Computed values

rev-vdW-DF2 run on H/Si(001)-(2×1) (fully covered apart from the reacting sites), band of the Si-H stretch of SiH bonded to Ge and two Si (one mode per cell) at the reacting site after the step GeH4(g) → GeH3* + H* (at the two atoms of one dimer (bare Si and bare Ge)), computational cell 2.4 nm² in area (remark: not checked against measurements; the product may have lower forms) finished: IR band intensity per simulation cell (electric field along the surface normal) = 18 km/mol
GGA-PBEsol run on hydroxylated monoclinic HfO2(-111), with 2.3 terminal OH and 2.3 bridging OH per nm², band of the torsion of OH bonded to Hf (mixed with the Hf-O stretch of OH bonded to Hf; one mode per cell) at the reacting site before the step OH* + CF3COOH → O2CCF3* + H2O, 1.3 nm² cell (remark: not checked against measurements) finished: IR band intensity per simulation cell (electric field along the surface normal) = 39 km/mol
GGA-PBEsol run on a-SiO2 terminated by OH at an areal density of 4.1 nm⁻², band of the wag of CH2 bonded to C and Si (mixed with the rock of CH3 bonded to C; one mode per cell) at the reacting site after the step O-H* + Si(nPr)(OMe)3 → O-Si(nPr)(OMe)2* + MeOH, computational cell 1.5 nm² in area (remark: not checked against measurements; one small patch, and a learned potential made the glass; the product may have lower forms; rough, from few k-points) finished: integrated IR absorption intensity per cell, summed over both in-plane polarisations = 26 km/mol
GGA-PBEsol run on Si3N4(0001) (β phase, clean surface), band of the wag of CH2 bonded to C and N (2 modes per cell) at the reacting site after the step Hf(NEtMe)4 → Hf(NEtMe)3* + NEtMe*, computational cell 1.5 nm² in area (remark: not checked against measurements; the product may have lower forms) finished: IR band intensity per simulation cell (electric field along the surface normal) = 8.0 km/mol
rev-vdW-DF2 run on hydroxyl-terminated α-Al2O3(0001) (15.3 μ-OH/nm²), band of the bend of OH bonded to two Al (one mode per cell) at the reacting site after the step O-HfCl3* + H2O → O-HfCl2(OH)* + HCl (earlier: HfCl4 binds at O-H and loses Cl as HCl), computational cell 1.4 nm² in area (remark: not checked against measurements; the product may have lower forms) finished: IR band intensity per simulation cell (electric field along the surface normal) = 14 km/mol
rev-vdW-DF2 run on H-terminated Ge(100)-(2×1) (one H per dimer atom), band of the antisymmetric deformation of CH3 bonded to N (4 modes per cell) at the reacting site after the step Ge-H* + SiMe3(NMe2) → Ge-NMe2* + SiHMe3, computational cell 1.3 nm² in area (remark: not checked against measurements; the product may have lower forms) finished: IR band intensity per simulation cell (electric field along the surface normal) = 4.7 km/mol
rev-vdW-DF2 run on AlN(10-10), with one NH2 on each top Al and one H on each top N, band of the Al-N stretch of NH2 bonded to Al (mixed with the rock of NH2 bonded to Al; motion of the slab's own bonds; the higher in wavenumber of 2 such; one mode per cell) at the reacting site before the step N-H* + Hf(NMe2)4 → N-Hf(NMe2)3* + HNMe2, 0.9 nm² cell (remark: not checked against measurements) finished: IR band intensity per simulation cell (electric field along the surface normal) = 2.4 km/mol
GGA-PBEsol run on clean Ru(0001) surface, band of the up-and-down vibration of H bonded to three Ru (2 modes per cell) at the reacting site after the step H2 → H* + H* (H2 dissociates at a bond to H), computational cell 1.0 nm² in area (remark: not checked against measurements; the product may have lower forms) finished: IR band intensity per simulation cell (electric field along the surface normal) = 0.4 km/mol
rev-vdW-DF2 run on H-terminated Si0.5Ge0.5(100)-(2×1) (one H per dimer atom), band of the bend of GeH bonded to Ge and two Si (2 modes per cell) at the reacting site before the step Si-H* + Hf(NMe2)4 → Si-Hf(NMe2)3* + HNMe2, computational cell 1.2 nm² in area (remark: not checked against measurements; one random arrangement of the alloy) finished: IR band intensity per simulation cell (electric field along the surface normal) = 0.5 km/mol